Calculations on Li2TaNbS6 (space group R3) (+2% biaxial strain in the (0001) plane) with HSE06@PBE yield a calculated smallest direct gap of 1.905 eV.